{"formula": "α-cristobalite SiO₂(101) slab bearing 4.9 single silanols (≡Si-OH) per square nanometer of surface", "case": "band of the O-H stretch of hydrogen-bonded OH bonded to Si (the 2nd highest in wavenumber of 3 such; one mode per cell) at the reacting site after the step O-H* + Si(nPr)(OMe)3 → O-Si(OMe)3* + C3H8, A_cell = 1.6 nm²", "xc": "r2SCAN+rVV10", "remark": "such values missed their lab check in r2SCAN+rVV10; the product may have lower forms; rough for a hydrogen-bonded group", "Morse-estimated fundamental ν01 [cm⁻¹]": 3343}